* trigonal SrMgAu2Ga2 (P-3m1, no. 164), (10-10) slab, 11.6 Å film: HSE06 work function 4.3 eV
* CoNi2Cu2Al5 (P4mm), (110) surface, 8.2 Å film: LDA work function 4.7 eV
* TiMoC, (11-20) slab, about 8 Å thick, with Zr for the outermost Ti: PBEsol work function 3.1 eV
* hexagonal Nb4AuAlC2 (P-6m2, no. 187), (11-20) slab, 4.7 Å film: HSE06 work function 3.8 eV
* NbPd2 (I4/mmm), (110) surface, 4.7 Å film: HSEsol work function 4.7 eV
* tetragonal SrAu2ZnSn (I-4m2, no. 119), (100) slab, 11.0 Å film: r2SCAN work function 3.9 eV
* CaCuP2, (100) slab, about 10 Å thick (on the ordered crystal's own axes), with La for the outermost Ca: r2SCAN work function 4.1 eV
* Ta2Ru (P4/mmm), (110) surface, 9.0 Å film: r2SCAN+SOC work function 4.5 eV
* CoNi2InSb (P-6m2), (11-20) surface, 4.1 Å film: HSE06 work function 4.5 eV
* TaNiAl2 (P4/mmm), (110) surface, 4.0 Å film: PBEsol work function 4.4 eV
* tetragonal IrNi3 (P4/mmm, no. 123), (110) slab, 9.2 Å film: HSE06 (remark: doubtful: the cells may be in different spin or electronic states, so their differences needn't come from the stated change) work function 4.6 eV
* monoclinic Sr2IrGa2 (C2/m, no. 12), (010) slab, 6.5 Å film: HSE06 work function 3.3 eV
* rhombohedral V3Ru4Zn (R-3m, no. 166), (11-20) slab, 10.5 Å film: HISS work function 4.8 eV
* trigonal Mg3Pd4Al2 (P-3m1, no. 164), (10-11) slab, 10.3 Å film: r2SCAN+rVV10 work function 4.0 eV
* ordered Sc0.2In0.8N, (100) slab, about 7 Å thick ({310} on the underlying cubic axes): LDA work function 4.6 eV
* tetragonal Ba5Sr4Mg (P4/mmm, no. 123), (101) slab, 12.9 Å film: PBEsol work function 2.4 eV
* WRu2Si, (110) slab, about 8 Å thick (on the ordered crystal's own axes), with Fe for the outermost Ru: HISS (remark: doubtful) work function 4.3 eV
* tetragonal SrZn2Ge2 (P4/nmm, no. 129), (100) slab, 6.5 Å film: HSE12s work function 4.1 eV
* orthorhombic NiCuAl (Cmcm, no. 63), (001) slab, 5.7 Å film: PBEsol work function 4.8 eV
* orthorhombic ZrAu3 (Pmmn, no. 59), (100) slab, 4.8 Å film: HISS+SOC work function 4.6 eV
* tetragonal La4YGa5 (P4/mmm, no. 123), (110) slab, 7.8 Å film: PBEsol work function 3.4 eV
* Ca2Mg4Zn, (0001) slab, about 15 Å thick (on the ordered crystal's own axes), with Ag for the outermost Mg: LDA work function 4.1 eV
* tetragonal VW2Ge3Si3 (I4mm, no. 107), (110) slab, 9.1 Å film: PBEsol work function 4.4 eV
* tetragonal ScCo4Sb2 (P42/mnm, no. 136), (100) slab, 3.6 Å film: PBEsol work function 4.3 eV
* Si2C (I-4m2), (100) surface, 9.7 Å film: WC (remark: doubtful: the k-mesh, or the interpolation on it, may be too coarse) work function 4.6 eV
* tetragonal Hf4CuP (P4/mcc, no. 124), (101) slab, 6.0 Å film: r2SCAN+SOC work function 3.6 eV
* α-tungsten diphosphide, (100) slab, 11.1 Å film: SCAN+rVV10 work function 4.8 eV
* hexagonal Ti4ZnGeC2 (P-6m2, no. 187), (11-20) slab, 7.6 Å film: HSE06 work function 3.3 eV
* monoclinic BaAg3Sb2 (C2/m, no. 12), (100) slab, 7.9 Å film: HSE06 work function 3.4 eV
* ε1-copper germanide (Pmmn, no. 59), (100) slab, 4.2 Å film: r2SCAN work function 4.8 eV; vs experimental value: Cu3Ge (ε1, orthorhombic, Pmmn): work function = 4.47 eV (film, epitaxial on c-plane sapphire, average, calibrated against HOPG, KPFM)
* tetragonal Zr4GaSi (P4/mcc, no. 124), (101) slab, 8.3 Å film: r2SCAN+SOC work function 3.5 eV
* monoclinic V3W6Cr2 (C2/m, no. 12), (110) slab, 4.2 Å film: HSE06 work function 4.6 eV